DFT results

V5Cu (space group P4/mmm) by r2SCAN+SOC -> average DOS within approximately ±0.4 eV of the Fermi level 1.234 states/eV per atom
Fe3Ir4Cu (space group P4/mmm) by LDA (remark: not the ground state) -> average DOS within approximately ±0.4 eV of the Fermi level 1.181 states/eV per atom, spin polarization P close to the Fermi level -10.01 %, maximum local spin moment 2.409 μ_B
Mn2CoNiSi2 (space group P21/c), 2 + 2 superlattice by r2SCAN -> average DOS within approximately ±0.4 eV of the Fermi level 0.437 states/eV per atom, spin polarization P close to the Fermi level -41.61 %, maximum local spin moment 3.383 μ_B
Ca2Pt2Cd (space group Immm) by r2SCAN-L -> average DOS within approximately ±0.4 eV of the Fermi level 0.400 states/eV per atom
TiTaMo4 (space group F-43m) by r2SCAN -> average DOS within approximately ±0.4 eV of the Fermi level 0.710 states/eV per atom
TaIr5 (space group C2/m) by HSE06 -> average DOS within approximately ±0.4 eV of the Fermi level 0.597 states/eV per atom
Ba2Au2GaSn (space group Pmc21), 1 + 1 superlattice by HSE06 -> average DOS within approximately ±0.4 eV of the Fermi level 0.483 states/eV per atom
Zr2WSiGe (space group P2/m), 4 + 4 superlattice by r2SCAN -> average DOS within approximately ±0.4 eV of the Fermi level 0.329 states/eV per atom
PtCo3 (space group Pm-3m) by PBEsol -> average DOS within approximately ±0.4 eV of the Fermi level 1.172 states/eV per atom, spin polarization P close to the Fermi level -56.61 %, maximum local spin moment 1.729 μ_B
Ni2Pd2GeSi (space group P4/mmm), 2 + 2 superlattice by r2SCAN -> average DOS within approximately ±0.4 eV of the Fermi level 0.455 states/eV per atom
HfZrNb4N2 (space group P4mm), 1 + 1 superlattice by MS-PBEl -> average DOS within approximately ±0.4 eV of the Fermi level 0.793 states/eV per atom
KNaNbCl2Br4 (space group Cm), 1 + 1 superlattice by MVS -> average DOS within approximately ±0.4 eV of the Fermi level 0.814 states/eV per atom
YNiPtB2C (space group Cmmm), 2 + 2 superlattice by PBEsol -> average DOS within approximately ±0.4 eV of the Fermi level 0.380 states/eV per atom
Sc2RuCu (space group Fm-3m) by v2-sregTM -> average DOS within approximately ±0.4 eV of the Fermi level 0.542 states/eV per atom
Y2PdAg (space group Fm-3m) by r2SCAN -> average DOS within approximately ±0.4 eV of the Fermi level 0.653 states/eV per atom
Mo3W3Si2 (space group R32), 1 + 1 superlattice by r2SCAN -> average DOS within approximately ±0.4 eV of the Fermi level 0.434 states/eV per atom
NbSe2 (space group R3m) by rev-vdW-DF2 -> average DOS within approximately ±0.4 eV of the Fermi level 0.619 states/eV per atom
MgCdTeSe (space group P4/mmm), 3 + 3 superlattice by r2SCAN -> average DOS within approximately ±0.4 eV of the Fermi level 0.111 states/eV per atom
NbRu2Ti (space group P4/mmm) by r2SCAN -> average DOS within approximately ±0.4 eV of the Fermi level 1.073 states/eV per atom
HfZrN2 (space group P63/mmc) by r2SCAN -> average DOS within approximately ±0.4 eV of the Fermi level 0.104 states/eV per atom
Au8CuAgIn2 (space group Pmma), 2 + 2 superlattice by r2SCAN -> average DOS within approximately ±0.4 eV of the Fermi level 0.279 states/eV per atom
MnCrS4 (space group P-6m2), 1 + 1 superlattice by r2SCAN+D3(BJ) -> average DOS within approximately ±0.4 eV of the Fermi level 0.414 states/eV per atom, spin polarization P close to the Fermi level -10.05 %, maximum local spin moment 2.709 μ_B
La4Zn2Al (space group R-3m) by HSE06 -> average DOS within approximately ±0.4 eV of the Fermi level 0.893 states/eV per atom
A15 Nb3Pt (space group Pm-3n) by LDA -> average DOS within approximately ±0.4 eV of the Fermi level 1.117 states/eV per atom
PdPt2NiGe2 (space group P3m1) by BEEF-vdW -> average DOS within approximately ±0.4 eV of the Fermi level 0.354 states/eV per atom
AgCu2 (space group Cmcm) by PBEsol+SOC -> average DOS within approximately ±0.4 eV of the Fermi level 0.305 states/eV per atom
FeNiAu2 (space group P4mm) by v2-sregTM -> average DOS within approximately ±0.4 eV of the Fermi level 0.752 states/eV per atom, spin polarization P close to the Fermi level -59.81 %, maximum local spin moment 2.915 μ_B
Nb2SiC (space group P63/mmc) by SCAN -> average DOS within approximately ±0.4 eV of the Fermi level 0.350 states/eV per atom
Nb4Cr2IrRh (space group P4/mmm), 1 + 1 superlattice by BLYP -> average DOS within approximately ±0.4 eV of the Fermi level 0.790 states/eV per atom
V3Ru (space group Cmcm) by r2SCAN -> average DOS within approximately ±0.4 eV of the Fermi level 0.668 states/eV per atom
Nb2Ir2SiGe (space group P-6m2) by r2SCAN+SOC -> average DOS within approximately ±0.4 eV of the Fermi level 0.315 states/eV per atom
TiNb (space group P-6m2), 1 + 1 superlattice by r2SCAN -> average DOS within approximately ±0.4 eV of the Fermi level 1.289 states/eV per atom